DFT results

## HfNb₆Ti (space group Cmmm)
HSE06 results
E_f: 0.10 eV atom⁻¹

## In4As3P (space group Cm)
r2SCAN results
E_f: -0.38 eV atom⁻¹

## TiMo2CN2 (space group I4mm)
HSE06 results
remark: doubtful: it includes the strain energy of another functional's geometry
E_f: -0.57 eV atom⁻¹

## K2CaSnS4 (space group P2/m)
r2SCAN+D3(BJ)-ATM results
E_f: -1.47 eV atom⁻¹

## CaS₂Sn (space group P4/mmm)
PBEsol results
E_f: -1.34 eV atom⁻¹

## Cu2SnBr6 (space group R-3)
r2SCAN+D3(BJ)-ATM results
E_f: -0.75 eV atom⁻¹

## Au₂InSn₃ (space group P4̄m2)
r2SCAN results
E_f: -0.11 eV atom⁻¹

## AuPSr₂ (space group R3m)
PBEsol results
E_f: -0.81 eV atom⁻¹

## NiSiZn₂ (space group P6₃/mmc)
MS-PBEl results
remark: doubtful: it includes the strain energy of another functional's geometry
E_f: -0.16 eV atom⁻¹

## Cu₂Se₂SiSrTe₂ (space group C2)
r2SCAN+rVV10 results
E_f: -0.67 eV atom⁻¹

## AgPSn (space group R3m)
r2SCAN results
E_f: 0.05 eV atom⁻¹

## Al₇As₃Sb₄ (space group R3m)
PET-MAD-S 1.6+D3(BJ) (machine-learned potential) results
E_f: -0.35 eV atom⁻¹

## As₄MoTaW₂ (space group Pmm2)
vdW-DF2 results
E_f: 0.15 eV atom⁻¹

## CaCu₂GeSi (space group I4mm)
HSE06 results
remark: doubtful: it includes the strain energy of another functional's geometry
E_f: -0.37 eV atom⁻¹

## Ca₆HfS₆Se₂ (space group Fm3̄m)
r2SCAN results
E_f: -2.30 eV atom⁻¹

## C₄HfSi₂W (space group P3m1)
RPA@r2SCAN results
E_f: 0.09 eV atom⁻¹

## MoO₆RbTe (space group P312)
HSE06 results
remark: doubtful: it includes the strain energy of another functional's geometry
E_f: -1.49 eV atom⁻¹

## Sc2GeS (space group R-3m)
PET-OMat-S (machine-learned potential) results
E_f: -1.34 eV atom⁻¹

## V3CuAg (space group Cmcm)
rev-vdW-DF2 results
remark: doubtful: it includes the strain energy of another functional's geometry
E_f: 0.13 eV atom⁻¹

## ZrVSi (space group P4/nmm)
OFR2 results
E_f: -0.77 eV atom⁻¹

## RhTi (space group P2/m)
optB88-vdW results
remark: doubtful: it includes the strain energy of another functional's geometry
E_f: -0.77 eV atom⁻¹
experimental value: RhTi (phase not stated): formation enthalpy -143 kJ/mol (calorimetry at 1400 K, high-temperature mixing calorimetry)

## BaBr₅ClPb₂ (space group Cm)
r2SCAN+D3(BJ) results
remark: doubtful: it includes the strain energy of another functional's geometry
E_f: -1.75 eV atom⁻¹

## S₅SeZr₃ (space group Cm)
r2SCAN+D3(BJ) results
E_f: -1.83 eV atom⁻¹

## PtY₂Zn (space group P4/mmm)
optB86b-vdW results
E_f: -0.83 eV atom⁻¹

## AlAsO4 (space group Fd-3m)
r2SCAN results
E_f: -1.92 eV atom⁻¹
experimental value: AlAsO4 (P3121): formation enthalpy -2.4721 eV/atom (298.15 K)

## PdSeTe (space group Pmn2₁)
optB86b-vdW results
E_f: -0.26 eV atom⁻¹

## Ge₂Nb₂TiY (space group P4mm)
SCAN results
E_f: -0.60 eV atom⁻¹

## Nb7Pt (space group I4/mmm)
r2SCAN+SOC results
E_f: -0.22 eV atom⁻¹

## AgBiBr₃Cl₃Fr₂ (space group Fmm2)
PBEsol results
E_f: -1.30 eV atom⁻¹

## Hg₄Se₃Te (space group Amm2)
PBEsol results
E_f: -0.18 eV atom⁻¹

## COTi₂ (space group P3̄m1)
SCAN+rVV10 results
remark: doubtful: it includes the strain energy of another functional's geometry
E_f: -1.89 eV atom⁻¹

## Ga4AlP5 (space group I-4m2)
PET-OMAD-S (machine-learned potential) results
E_f: -0.43 eV atom⁻¹